First-principles data

Sc<sub>4</sub>Te<sub>2</sub>SeS in R3m, 2/2 SL; DFT-r2SCAN; density ρ: 5.157 g cm⁻³; average nearest-neighbour interatomic distance: 2.723 Å; cell length a: 3.857 Å; cell parameter along the c axis: 81.87 Å; average distance d<sub>avg</sub> from S to the 6 nearest atoms: 2.613 Å; average distance d<sub>avg</sub> from Se to the 6 nearest atoms: 2.700 Å
Ta<sub>4</sub>MoWFe<sub>2</sub> in P4/mmm, 2/2 SL; DFT-PBEsol; density ρ: 15.20 g cm⁻³; average nearest-neighbour interatomic distance: 2.689 Å; cell length a: 3.138 Å; cell parameter along the c axis: 24.75 Å; average distance d<sub>avg</sub> from Mo to the 8 nearest atoms: 2.727 Å; average distance d<sub>avg</sub> from W to the 8 nearest atoms: 2.741 Å
InGaAl₂N₃P in No. 160, 2 + 2 superlattice; DFT-r2SCAN; density ρ: 4.668 g cm⁻³; average nearest-neighbour interatomic distance: 2.000 Å; cell length a: 3.217 Å; cell parameter along the c axis: 74.18 Å; average Ga nearest-neighbor distance: 1.934 Å; average In nearest-neighbor distance: 2.219 Å
Mo<sub>3</sub>WTe<sub>2</sub>S<sub>2</sub>Se<sub>4</sub> in Pm, 2/2 SL; HSE06+D3; density ρ: 7.361 g cm⁻³; average nearest-neighbour interatomic distance: 2.498 Å; cell length a: 5.670 Å; lattice constant b: 3.283 Å; cell parameter along the c axis: 13.41 Å; lattice parameter β (conventional cell): 90.01 deg